We ran RPBE on r²SCAN geometries on Ti on Zr's site in amorphous Ru50Zr50 (mean over sites) (remark: the same calculation in r2SCAN missed its lab check; a learned potential made the glass; only 1 site gave a value; sites were chosen for an easy hop of the host's atom) and found that its vacancy-mechanism activation energy referenced to Zr self-diffusion, ΔEm − Eb with Eb positive for attraction is 0.17 eV.